Simulation summary

| Crystal | Method | Remark | Result |
|---|---|---|---|
| Sn substituting for one Mo atom 4.0 Å beneath the stepped Mo(321) surface | BEEF-vdW on rescaled rev-vdW-DF2 geometries | the same calculation in rev-vdW-DF2 missed its lab check on pure metals | energy to substitute tin for molybdenum, with solid α-tin and solid molybdenum as reservoirs 0.74 eV |
| single N-for-S substitution in a freestanding 2H-MoS$_{2}$ monolayer strained in plane to ε$_{xx}$ = ε$_{yy}$ = +4% | dielectric-dependent range-separated hybrid r2SCAN | such values missed their lab check | E(1+/0) - E$_{VBM}$ 0.17 eV; E$_{CBM}$ - E(1+/0) 1.59 eV; (+1/0) charge transition level relative to the vacuum level -6.19 eV; E(0/1-) - E$_{VBM}$ 1.09 eV; E$_{CBM}$ - E(0/1-) 0.67 eV; (0/-1) charge transition level relative to the vacuum level -5.27 eV |